ordered Mg0.4Cd0.6Te (I-4m2)
functional: DFT (PBEsol)
volume: 33.8 Å3/atom